Calculated properties

NdAuSb (P63/mmc)
functional: r2SCAN
electrons per atom (filled shells, Nd 5d): 2.2
band centre from the Fermi level (filled shells, Nd 5d): -3.10 eV
electrons per atom (filled shells, Au 5d): 9.6
band centre from the Fermi level (filled shells, Au 5d): -5.45 eV
electrons per atom (filled shells, Sb 5s): 1.6
band centre from the Fermi level (filled shells, Sb 5s): -10.29 eV

PuCl4 (P2/c)
functional: r2SCAN+rVV10
electrons per atom (filled shells, Pu 6d): 2.2
electrons per atom (filled shells, Pu 5f): 4.9
band centre from the valence band top (filled shells, Pu 5f): -1.21 eV
electrons per atom (filled shells, Cl 3p): 5.2
band centre from the valence band top (filled shells, Cl 3p): -1.91 eV

Zr2Cr4Co3C3 (C2/c)
functional: r2SCAN
electrons per atom (filled shells, C 2p): 3.2
band centre from the Fermi level (filled shells, C 2p): -4.58 eV

ZnVTeO6 (C2/c)
functional: r2SCAN
electrons per atom (filled shells, Te 5p): 1.2
band centre from the valence band top (filled shells, Te 5p): -6.94 eV
electrons per atom (filled shells, O 2p): 5.0
band centre from the valence band top (filled shells, O 2p): -4.12 eV

TaPt9In2 (P4/mmm)
functional: r2SCAN
electrons per atom (filled shells, Ta 5d): 3.7
band centre from the Fermi level (filled shells, Ta 5d): -4.17 eV
electrons per atom (filled shells, Pt 5d): 9.0
band centre from the Fermi level (filled shells, Pt 5d): -3.47 eV
electrons per atom (filled shells, In 5s): 1.2
band centre from the Fermi level (filled shells, In 5s): -6.42 eV

Gd2GeO5 (P21/c)
functional: r2SCAN
electrons per atom (filled shells, Gd 5d): 1.1
band centre from the valence band top (filled shells, Gd 5d): -2.40 eV
electrons per atom (filled shells, Gd 4f): 7.1
band centre from the valence band top (filled shells, Gd 4f): -2.19 eV
electrons per atom (filled shells, Ge 4s): 0.5
band centre from the valence band top (filled shells, Ge 4s): -6.56 eV

Au2InSn3 (Ibam)
functional: r2SCAN
electrons per atom (filled shells, Au 5d): 9.6
band centre from the Fermi level (filled shells, Au 5d): -5.37 eV
electrons per atom (filled shells, In 5s): 1.5
band centre from the Fermi level (filled shells, In 5s): -5.07 eV
electrons per atom (filled shells, In 5p): 1.7
band centre from the Fermi level (filled shells, In 5p): -3.78 eV

KH3PO3F (P21/c)
functional: r2SCAN
electrons per atom (filled shells, K 3p): 6.0
band centre from the valence band top (filled shells, K 3p): -10.29 eV
electrons per atom (filled shells, H 1s): 0.6
band centre from the valence band top (filled shells, H 1s): -4.66 eV
electrons per atom (filled shells, P 3p): 1.5
band centre from the valence band top (filled shells, P 3p): -4.73 eV